Calculated properties

compound & space group & system & theory & remark & ²⁹Si isotropic hyperfine coupling constant [MHz] & b(²⁹Si) (A∥ = a + 2b) [MHz] \\
\hline
diamond cubic Si & Fd-3m & Au on Si's site next to Sb on Si's site, charge +1, spin 1/2, about Cs symmetry, nucleus: Si with 4 Si at 2.34 to 2.36 Å, 3.75 Å from the atom with the most spin & r²SCAN on HSE06 geometries & the ground state is unsure; the isotropic part lacks core polarization & -17.4 & -4.03 \\
4H-SiC & - & Ru interstitial, 4H polytype, charge +1, spin 1/2, about Cs symmetry, nucleus: Si with 4 C at 1.78 to 2.02 Å and 1 Ru at 2.14 Å, 2.14 Å from the atom with the most spin & DD-PBE0 on HSE06 geometries & the isotropic part lacks core polarization & -4.14 & -6.76 \\